Q: What does HSE06 hybrid DFT give for Hf_In point defect close to the interface of amorphous HfO2 on amorphous In3GaZn2O8 (2.4 Å into the amorphous In3GaZn2O8 from interface 1, at a site bonded to 6 O) (remark: one site in one model; shallow levels aren't counted)?
A: The charge state stable throughout the band gap of amorphous In3GaZn2O8 is 1 e.